| compound | symmetry | method | average volume per atom [Å^3/atom] |
|---|---|---|---|
| Al3Ru4Nb | Pmmm, No. 47 | LDA | 13.6 |